{"compound": "InTaOBr₄", "space_group": "P1, No. 1", "method": "r2SCAN+rVV10", "cell length a [Å]": 3.853, "lattice parameter b [Å]": 6.848, "unit-cell edge length c [Å]": 7.696}